Within GGA-PBEsol, L12 Fe3Ge (120-degree spin ordering) is found to have a mean nearest-neighbour (NN) spacing of 2.534 angstrom.